Calculations on Ca3Sn2O7 in Cmc2_1 with r2SCAN, of the electrons alone, at long wavelengths yield a refractive index of 1.933 and a Δn of 0.017.
With B3LYP, of the electrons alone, at long wavelengths, we obtain for LaAgO2 in R-3m a refractive index of 1.991 and a Δn of 0.014.
With r2SCAN, of the electrons alone, at long wavelengths, we obtain for GeSiO4 in P3_121 a refractive index of 1.627 and a Δn of 0.017.
Calculations on KTaO3 (potassium metatantalate) in Pm-3m with r2SCAN, of the electrons alone, at long wavelengths yield a refractive index of 2.217 and a Δn of 0.000. Measurements on it find a refractive index of 2.24 (cubic, single crystal, at 623 nm).
With r2SCAN, of the electrons alone, at long wavelengths, we obtain for Ba2ZnTeO6 in Fm-3m a refractive index of 2.064 and a Δn of 0.000.
With r2SCAN, of the electrons alone, at long wavelengths, we obtain for MgInF5 in C2/c a refractive index of 1.453 and a Δn of 0.018.
Calculations on Al4GeO8 in C2/m with HSE06, of the electrons alone, at long wavelengths yield a refractive index of 1.724 and a Δn of 0.061.
Calculations on ZnIn2GeO6 in R3 with r2SCAN, of the electrons alone, at long wavelengths yield a refractive index of 2.076 and a Δn of 0.054.
With HSE06, of the electrons alone, at long wavelengths, we obtain for CeGeO4 (cerium(IV) germanate) in I4_1/amd a refractive index of 2.102 and a Δn of 0.021.
With HSE06, of the electrons alone, at long wavelengths, we obtain for ZrMoO5 in C2/c a refractive index of 1.828 and a Δn of 0.149.
Calculations on SrMgHf7O16 in P1 with PBE0, of the electrons alone, at long wavelengths yield a refractive index of 1.985 and a Δn of 0.026.
Calculations on Fr3As2Cl9 in Pnma with r2SCAN, of the electrons alone, at long wavelengths yield a refractive index of 1.945 and a Δn of 0.018.
With HSE06, on the structure from r2SCAN+U, of the electrons alone, at long wavelengths, we obtain for MnWO4 in P2/c a refractive index of 2.171 and a Δn of 0.144. As measured, it has a refractive index of 2.22 (huebnerite, at 589 nm) and a size of the birefringence of 0.13 (hübnerite, single crystal, at 589 nm).
With r2SCAN, of the electrons alone, at long wavelengths, we obtain for Hf7SiO16 in P1 a refractive index of 2.101 and a Δn of 0.069.
Calculations on Sr2Zr7O16 in R-3 with r2SCAN0, of the electrons alone, at long wavelengths yield a refractive index of 2.003 and a Δn of 0.033.
With r2SCAN, of the electrons alone, at long wavelengths, we obtain for sulvanite-type copper vanadium telluride a refractive index of 3.266 and a Δn of 0.000.
Calculations on CuMg2AlSe4 in Pmn2_1 with r2SCAN, of the electrons alone, at long wavelengths yield a refractive index of 2.315 and a Δn of 0.052.